- W6GeSi (space group Pm-3): LDA (VWN) mean density of states in a window of roughly ±0.2 eV centred on EF 0.451 states/eV per atom
- cubic Ag2RuBr6 (silver ruthenium bromide) (space group Fm-3m), on the lattice of K2RuBr6: r2SCAN meta-GGA mean NN distance 2.741 Å, mean Ag-site bond distance (CN = 12) 3.652 Å